First-principles data

Within PBEsol, Ba4ZnAl (No. 123) is found to have a GH of 10.93 GPa, a VRH-averaged elastic modulus E of 26.53 GPa, a C11 of 35.18 GPa, a C12 of 10.72 GPa, a C13 of 8.58 GPa and a C33 of 19.28 GPa.

Within SevenNet-0+D3(BJ) (machine-learned potential), SrCuO6I (No. 149) (under uniaxial strain of +0.75% in the [1-100] direction) is found to have a mean atomic volume of 13.8 Å^3/atom.

Within r2SCAN, AuCu (Pmma) is found to have a formation energy of -0.05 eV/atom. In the lab, AuCu (AuCu I, P4/mmm) shows a formation enthalpy of -17.9 kJ/mol (298 K).

InAlP2 (I-42d) (-3% biaxial strain in the (001) plane) was studied in HSE06, where its mean atomic volume equals 22.2 Å^3/atom.

ordered InP0.4As0.6 (No. 119) was studied in MACE-MPA-0 (machine-learned potential) (remark: without LO-TO splitting), where its highest optical phonon frequency at Γ equals 307 cm-1.

Ti2NbAlC2 (P3m1) was studied in PBEsol, where its compression modulus equals 178 GPa.

Within LDA, Al2B3As3Sb2 (No. 44) (8 GPa) is found to have a mean atomic volume of 17.0 Å^3/atom.

Within r²SCAN+rVV10, Mg2PtPd (No. 123) is found to have an average DOS within approximately ±0.2 eV of the Fermi level of 0.209 states/eV per atom and a Fermi velocity averaged over the Fermi surface of 11.48 10⁵ m/s.

Within r2SCAN, Li4HF3 (No. 221) is found to have a lowest zone-centre optic mode frequency (negative when imaginary) of 246.9 cm-1, an average high-frequency dielectric constant of 2.226, a polarization-averaged long-wavelength refractive index of 1.492 and a birefringence n∥ − n⊥ relative to the optic axis of 0.000.

Au3TaTe4 (No. 215) was studied in r2SCAN (remark: doubtful), where its effective mass of electrons equals 0.81 m_0.

MgY3N (No. 221) was studied in PBEsol, where its compression modulus equals 77 GPa.

Within PBEsol, SrBaNI (P-3m1) (remark: doubtful) is found to have an εs of 28.8.

Within r2SCAN, SrCaLi2Sn2 (No. 164) is found to have a mean atomic volume of 27.1 Å^3/atom.

TiSn2S2Se4 (No. 12) was studied in r2SCAN (remark: doubtful: it includes the strain energy of another functional's geometry), where its formation energy equals -0.70 eV/atom.

Within DD-r²SCANH, KI2 (No. 166) is found to have a calculated energy gap of 2.91 eV.

BaAu2Ga2 (I4/mmm) was studied in HSE06, where its average DOS within approximately ±0.2 eV of the Fermi level equals 0.467 states/eV per atom.

CaBeZnTe3 (No. 156) was studied in HSE06, where its effective mass of electrons equals 0.17 m_0.

ScAuS2 (P3m1) was studied in AM05, where its formation energy equals -1.01 eV/atom.

Within r²SCAN+rVV10, YSc2In3N6 (No. 164) is found to have a harmonic average of the effective mass of holes over crystal directions of 0.437 m_0.

Within PBEsol, VW3N4 (No. 38) (at the lattice parameters of TaW3N4) is found to have an average DOS within approximately ±0.2 eV of the Fermi level of 0.538 states/eV per atom.

Within LDA, SnBr2 (No. 12) (under uniaxial strain of +0.75% in the [100] direction) (remark: without LO-TO splitting) is found to have a highest optical phonon frequency at Γ of 160 cm-1.

Within r2SCAN, La3Zn2Ga (P4/mmm) is found to have a mean atomic volume of 26.6 Å^3/atom.

BaAuIn3 (No. 107) (ε_biax = -1% in the (110) plane) was studied in r2SCAN, where its out-of-plane strain ε⊥ for the (110) orientation equals 1.001 %.

Within PBEsol, AgCuHgSiS4 (No. 82) (remark: doubtful) is found to have a lattice contribution to the c-axis thermal conductivity at 300 K of 0.796 W m⁻¹ K⁻¹.

Within rVV10, V3S2Se4 (P-3m1) (on the lattice of Sn3S2Se4) is found to have a lowest zone-centre optic mode frequency (negative when imaginary) of -114.1 cm-1.

Within r2SCAN, Ba3Sr4O7 (No. 71) (under uniaxial strain of -3.6% in the [001] direction) is found to have a lowest zone-centre optic mode frequency (negative when imaginary) of 48.99 cm-1, an average high-frequency dielectric constant of 3.716 and a polarization-averaged long-wavelength refractive index of 1.928.

Within QSGW, In2GaP3 (No. 156) (ε_biax = -0.75% in the (0001) plane) is found to have a calculated energy gap of 1.76 eV.

Within r2SCAN, CaZrSi2O7 (No. 5) is found to have a formation energy of -3.35 eV/atom.

Within PBE0-1/3, HfMo2O8 (P-3m1) is found to have a calculated energy gap of 6.44 eV.

Within WC, Y2ZrScP2 (No. 71) is found to have a calculated energy gap of 0.00 eV.

Ta2AuZn (Cmm2) was studied in rSCAN, where its average DOS within approximately ±0.2 eV of the Fermi level equals 0.577 states/eV per atom and its Fermi velocity averaged over the Fermi surface equals 4.929 10⁵ m/s.

KGeAs (No. 186) was studied in PET-OMAD-S (machine-learned potential), where its C44 equals 20.83 GPa, its isotropic Poisson ratio (VRH) equals 0.241, its vL (polycrystal) equals 3.945 km s⁻¹, its speed of sound (shear waves, polycrystal) equals 2.304 km s⁻¹ and its Debye temperature derived from elastic moduli equals 254.4 K.